Calculated properties

Within HSE06-D3(BJ)//r²SCAN+rVV10, the etch step (*N)2SiF2 + HF(g) + NH3(g) → (*N)SiF3 + *NH + NH3(g) (HF breaking the Si-N back bond, with NH3 as the proton's relay; once the site has reacted with 1 HF; the site also has a dative bond to *NH2) on β-Si₃N₄(0001) with surface densities of 6.0 NH₂/nm² and 6.0 NH/nm² (periodic surface cell, 1.50 nm² in area) (remark: not checked against measurements) is found to have a total co-adsorption energy of the two molecules in the initial state, negative for binding of -1.35 eV, a reaction energy ΔE = E(separated products) − E(separated reactants) of -0.54 eV and an energy of reaction from the isolated reactants to the adsorbed products, without desorption of -0.90 eV.